Within DFT (r2SCAN), B on Si's site next to Ti on Hf's site in HfSiO4 [I41/amd] (charge -1, C2v symmetry, local vibrational mode: the 3rd highest of 4, in a phonon gap) is found to have an inclination to the c axis of the motion of the boron atom in the defect of 89 °.
Within DFT (r2SCAN), B on Ga's site next to Mn on Ga's site in wurtzite GaN [P63mc] (charge 0, C1 symmetry, local vibrational mode: the 6th highest of 9, in a phonon gap) is found to have an inclination to the c axis of the motion of the boron atom in the defect of 84 °.